Within PBEsol, Mn$_2$Pd$_4$InPb (space group #166) is found to have a DOS near E$_F$ (about ±0.2 eV) of 0.456 states/eV per atom, a spin polarization near E$_F$ of -13.68 %, a G$_{Hill}$ of 27.26 GPa, a Hill-averaged Young's modulus of 76.80 GPa, an elastic stiffness c11 of 211.7 GPa and an elastic stiffness c12 of 116.5 GPa.
lanthanum monobismuthide (LaBi) (space group #123) (in the LaSb lattice) was studied in r²SCAN, where its DOS near E$_F$ (about ±0.2 eV) equals 0.378 states/eV per atom, its G$_{Hill}$ equals 13.37 GPa, its Hill-averaged Young's modulus equals 37.70 GPa, its elastic stiffness c11 equals 128.0 GPa, its elastic stiffness c12 equals 42.61 GPa and its elastic stiffness c13 equals 42.98 GPa.
Within BLYP, RhSn$_2$ (space group #140) (-1% (110) biaxial strain) is found to have a DOS near E$_F$ (about ±0.2 eV) of 0.394 states/eV per atom.
W$_2$Ir$_3$Pt$_3$ (space group #187) was studied in MS0, where its DOS near E$_F$ (about ±0.2 eV) equals 0.913 states/eV per atom.
Mo$_2$TaV$_3$C$_4$ (space group #164) was studied in optB86b-vdW, where its DOS near E$_F$ (about ±0.2 eV) equals 0.607 states/eV per atom.
CoNiGe$_2$Si$_2$ (space group #160) (+2% (0001) biaxial strain) was studied in vdW-DF2, where its DOS near E$_F$ (about ±0.2 eV) equals 0.281 states/eV per atom.
Cd$_2$AlO$_4$ (space group #139) was studied in r2SCAN+D4, where its DOS near E$_F$ (about ±0.2 eV) equals 0.903 states/eV per atom.
Within PBEsol, V$_2$Fe$_3$Ni$_3$ (space group #47) (remark: doubtful) is found to have a DOS near E$_F$ (about ±0.2 eV) of 0.586 states/eV per atom, a spin polarization near E$_F$ of -66.77 % and a maximum site-projected spin moment of 1.984 μ_B.
BaCaHg$_2$As$_2$ (space group #164) was studied in HSE06, where its DOS near E$_F$ (about ±0.2 eV) equals 0.296 states/eV per atom.
Ti$_3$Au (space group #123) was studied in OFR2, where its DOS near E$_F$ (about ±0.2 eV) equals 1.046 states/eV per atom and its Fermi-surface average of v$_F$ equals 1.883 10⁵ m/s.
Within HSE12s, CuAuSn (space group #139) (+3% (001) biaxial strain) is found to have a DOS near E$_F$ (about ±0.2 eV) of 0.273 states/eV per atom and a mean in-plane stress (negative in compression) of 3.298 GPa.
Within PBEsol, PdAuAg$_2$Sn$_6$ (space group #3) (+1.6% strain applied along the [100] axis) is found to have a DOS near E$_F$ (about ±0.2 eV) of 0.408 states/eV per atom, a strain energy of 0.718 meV per atom and a uniaxial stress σ (positive in tension) of 0.590 GPa.
Ca2Cd3Cu2 (space group C2/m) (+1.6% biaxial strain in the (001) plane) was studied in PBEsol, where its DOS near E$_F$ (about ±0.2 eV) equals 0.472 states/eV per atom, its strain energy equals 2.362 meV per atom and its mean in-plane stress (negative in compression) equals 1.110 GPa.
Within PBEsol, Ta2In3 (space group P4/m) is found to have a DOS near E$_F$ (about ±0.2 eV) of 0.574 states/eV per atom, a G$_{Hill}$ of 45.94 GPa, a Hill-averaged Young's modulus of 123.0 GPa, an elastic stiffness c11 of 190.6 GPa, an elastic stiffness c12 of 99.07 GPa and an elastic stiffness c13 of 98.00 GPa.
Within PBEsol, Fe$_7$Pt (space group #65) is found to have a DOS near E$_F$ (about ±0.2 eV) of 0.933 states/eV per atom, a spin polarization near E$_F$ of 14.02 % and a maximum site-projected spin moment of 2.565 μ_B.
SnAu$_2$SbBi$_2$ (space group #8) (under 4 GPa) was studied in PBEsol (remark: doubtful: the k-mesh, or the interpolation on it, may be too coarse), where its DOS near E$_F$ (about ±0.2 eV) equals 0.343 states/eV per atom.